Calculated properties

Calculations on SnAgSeF [No. 129] with N12 yield a hole mass (harmonic mean over directions) of 0.416 m_e. Calculations on SnGe₂As₃ [No. 8] with r2SCAN+D3(BJ) yield a hole mass (harmonic mean over directions) of 0.383 m_e, a highest zone-centre vibration of the computed cell of 290.4 cm⁻¹ and an energy of mixing from GeAs and SnAs in the C2/m structure of 16.20 meV/atom. Calculations on RbZnAs [P63/mmc] with DFT-PBEsol (remark: doubtful: the gap is so narrow that the bands may be inverted) yield a hole mass (harmonic mean over directions) of 0.067 m_e. Calculations on CaAlInO4 [P21/m] with DFT-r2SCAN (remark: doubtful) yield a hole mass (harmonic mean over directions) of 2.159 m_e.